Computed values

Q: What does PBEsol give for rhombohedral Rh4Zr3Mg [R-3m, no. 166]?
A: The wavenumber of the lowest-lying optical phonon at the Brillouin zone centre (negative if imaginary) is 79.38 cm-1.

Q: What does PBEsol give for a cubic MnMoV2(110) slab [F-43m, no. 216] (4.2-Å-thick slab)?
A: The work function Φ is 4.59 eV.

Task: estimate the HSE06 result for an orthorhombic AuBa(100) slab [Pnma, no. 62] (12.4-Å-thick slab).
Answer: DOS within ~0.2 eV of EF 0.662 states/eV per atom

Task: estimate the AM05 result for tetragonal Ba5O4 [I4/m, no. 87].
Answer: DOS within ~0.2 eV of EF 0.320 states/eV per atom

Q: What does rev-vdW-DF2 give for a neutral V_Ir center in orthorhombic In4AuIrSr2 [Amm2, no. 38] (calculated in a cell of 32 atoms)?
A: The DOS within ~0.4 eV of EF is 0.492 states/eV per atom.

Q: What does BEEF-vdW give for a rhombohedral Co4Ir3(11-20) slab [R3m, no. 160] (6.6-Å-thick slab)?
A: The net spin moment is 1.07 Bohr magnetons per atom.

Q: What does evGW0@r²SCAN give for an I_Br center in tetragonal SnCs2Br2Cl4 [I4/mmm, no. 139] (1/8 substitution)?
A: The calculated E_LUMO − E_HOMO is 4.676 eV.

Task: estimate the LDA result for tetragonal AlAu14Mg [P4/mmm, no. 123].
Answer: DOS within ~0.4 eV of EF 0.318 states/eV per atom

Task: estimate the HSE06 result for a monoclinic Cd4SSe3(010) slab [C2/m, no. 12] (5.9-Å-thick slab).
Answer: DOS within ~0.2 eV of EF 0.194 states/eV per atom

Task: estimate the r²SCAN result for a P_S center (next to 2 Mo and 1 V) in orthorhombic MoTiV2S8 [Pmm2, no. 25] (x_P = 12.5%).
Answer: DOS within ~0.4 eV of EF 0.323 states/eV per atom, DOS spin polarization near EF 5.50 %, net spin magnetic moment per cell 1.878 Bohr magnetons and largest local magnetic moment (spin contribution) 1.364 Bohr magnetons

Q: What does HSE06 give for a neutral V_Pd center (site 2 of 5) in tetragonal SnPd14Ti [P4/mmm, no. 123] (32-atom cell, chemical potentials of the pure elements) (remark: doubtful: it includes the strain energy of another functional's geometry)?
A: The defect formation energy is 1.34 eV.

Q: What does HSE03 give for the (010) surface of Sc2Se3 [P21/m] (3.8 Å film)?
A: The calculated bandgap is 2.57 eV.
Experiment gives bulk Sc2Se3 (Fddd) a band gap of 2.13 eV.

Q: What does HSE06 give for monoclinic Cu2MgSiSTe3 [Cm, no. 8]?
A: The calculated bandgap is 1.78 eV.

Q: What does PBEsol give for a neutral La interstitial in La3Pt2Zn4 [C2/m] (27-atom cell)?
A: The DOS within ~0.4 eV of EF is 0.707 states/eV per atom.

Task: estimate the r²SCAN result for orthorhombic In5AgLa6 [Cmmm, no. 65].
Answer: a-axis lattice constant 5.570 Å, length of lattice vector b 16.72 Å, unit-cell parameter c 7.904 Å, ρ 6.835 g/cm3, average nearest-neighbor distance 3.381 Å and closest atom–atom distance 3.365 Å

Q: What does HSE06+D3(BJ) give for Cl substituting for Te (site 4 of 4) in Sb4AsTe7 [P-3m1] (14.3% Cl)?
A: The DOS within ~0.4 eV of EF is 0.298 states/eV per atom.